Calculated properties

formula  symmetry  case  functional  remark  result
La5CoSn  P4/mmm  -1.2% biaxial strain parallel to (001)  DFT (r2SCAN)  -  density of states within about 0.2 eV of the Fermi level 1.140 states/eV per atom; energy relative to the unstrained cell 2.356 meV/atom; mean in-plane stress, positive in tension -0.896 GPa
Ga2AlN2As  P3m1  on the lattice of Ga2AlN2P  LDA (VWN)  -  density of states within about 0.2 eV of the Fermi level 0.156 states/eV per atom
In4B3N6P  R3m  -  PET-OMat-S (machine-learned potential)  -  energy of formation 0.10 eV/atom
CsOsF6  R-3m  +1% uniaxial strain along [1-100]  SevenNet-l3i5 (machine-learned potential)  -  volume 19.3 Å³/atom
CaCu2Ga  R-3m  -  AM05  -  density of states within about 0.2 eV of the Fermi level 0.432 states/eV per atom; mean Fermi velocity 7.150 10⁵ m/s
Al6Se5S  P3m1  -  r²SCAN+D3(BJ)  -  mean electron mass 0.49 m_e
La2Rh3Zn  R-3m  -  hybrid DFT (HSE06)  without LO-TO splitting  top optical phonon 261 cm-1
YUO4  P4/mmm  +2.4% biaxial strain parallel to (001)  MACE-MPA-0 (machine-learned potential)  -  energy relative to the unstrained cell 20.45 meV/atom; mean in-plane stress, positive in tension 10.24 GPa
NbZrInC  P-3m1  -  r²SCAN+SOC  -  energy of formation -0.70 eV/atom
MnTeO3  P21/c  -  DFT (PBEsol)  not the ground state; doubtful  mean electron mass 2.03 m_e
MgNi2Al  Fm-3m  -  DFT (r2SCAN)  -  longitudinal speed of sound in a polycrystal 6.230 km/s; transverse speed of sound in a polycrystal 3.286 km/s; elastic Debye temperature 470.8 K
SnCd3STe3  P3m1  -  DFT (PBEsol)  -  energy of formation -0.34 eV/atom
NaBaHgBi  F-43m  +1.5% biaxial strain parallel to (111), zero out-of-plane strain  vdW-DF-C09  doubtful  hole mass (harmonic mean over directions) 0.220 m_e
Ta6WMo5  Immm  -  DFT (PBEsol)  without LO-TO splitting  top optical phonon 240 cm-1
InGa2BP4  P-42m  -  HLE17  -  calculated smallest direct gap 1.330 eV
GeSbTe3  P21/m  under +1.5% shear between [010] and [100]  hybrid DFT (HSE06)  -  calculated band gap 0.00 eV